crystal  symmetry  system  method  remark  minimum H ion energy to give the threshold recoil (for any lasting damage) [eV]  minimum He ion energy to give the threshold recoil (for any lasting damage) [eV]  minimum B ion energy to give the threshold recoil (for any lasting damage) [eV]  minimum F ion energy to give the threshold recoil (for any lasting damage) [eV]  minimum Ar ion energy to give the threshold recoil (for any lasting damage) [eV]  minimum As ion energy to give the threshold recoil (for any lasting damage) [eV]
SiO2 (silica)  -  O recoil, α-quartz structure, bonded to 2 Si, 180-atom cell at 0 K, kicked along [-0.02 0.02 0.01 -1], 43° from pointing at a bonded neighbour, on a line that passes 1.1 Å from the Si atom 1.2 Å ahead  r²SCAN molecular dynamics  this method missed its lab check in oxides; from the kinematics of one head-on collision with a free atom  96.8  33.7  22.4  21.8  26.4  37.2
Si3N4 (silicon nitride)  -  Si recoil, β-Si3N4 structure, bonded to 4 N, 182-atom cell at 0 K, kicked along [0.18 -0.36 0.18 -1], 49° from pointing at a bonded neighbour, on a line that passes 0.8 Å from the Si atom 4.1 Å ahead  r²SCAN molecular dynamics  not checked against measurements; from the kinematics of one head-on collision with a free atom  482  148  80.4  67.0  66.5  81.3
Si  Fd-3m  recoiling Si atom, bonded to 4 Si, 144-atom cell at 0 K, kicked along [-1 0.19 0], 47° from pointing at a bonded neighbour, on a line that passes 1.5 Å from the Si atom 4.3 Å ahead  r²SCAN molecular dynamics  not checked against measurements; may be too low, as the damage wasn't relaxed; from the kinematics of one head-on collision with a free atom  161  49.5  26.9  22.4  22.3  27.2
SiGe  F-43m  Si recoil, bonded to 4 Ge, 144-atom cell at 0 K, kicked along [0.34 0.92 -1], 49° from pointing at a bonded neighbour, on a line that passes 1.0 Å from the Si atom 3.8 Å ahead  r²SCAN molecular dynamics  not checked against measurements; from the kinematics of one head-on collision with a free atom  77.7  23.8  13.0  10.8  10.7  13.1
WS2 (tungsten disulfide)  -  S recoil, 2H polytype, bonded to 3 W, 150-atom cell at 0 K, at r2SCAN+rVV10's lattice, kicked about 3° off the line of one of its bonds, towards that neighbour, 3° from pointing at a bonded neighbour, 47° from the c axis, on a line that passes 0.1 Å from the W atom 2.4 Å ahead  r²SCAN molecular dynamics  not checked against measurements; from the kinematics of one head-on collision with a free atom  139  41.6  21.7  17.5  16.6  19.5
GaAs  F-43m  recoiling As atom, bonded to 4 Ga, 144-atom cell at 0 K, kicked about 3° off [-1-1-1], 3° from pointing at a bonded neighbour, on a line that passes 0.1 Å from the Ga atom 2.5 Å ahead  r²SCAN molecular dynamics  not checked against measurements; from the kinematics of one head-on collision with a free atom  198  54.0  23.6  16.1  11.5  10.4